According to PBEsol, vacancy-ordered double perovskite Rb2SnCl6 has a highest zone-centre vibration of the computed cell of 299.1 cm⁻¹.

At the PBE level, an In(Si) center in ScVSi2S2 (No. 99) (1 in every 8 substituted) (remark: doubtful) shows a net spin moment of the cell of 1.322 μB.